According to DFT-LDA, Cl6KTeTl (P4_2/mmc, no. 131) has a conduction-band effective mass of 0.42 m₀.
According to LAK, Hf2ZrSiO8 (C222) (on the lattice of Hf2ZrTiO8) has a conduction-band effective mass of 1.02 m₀.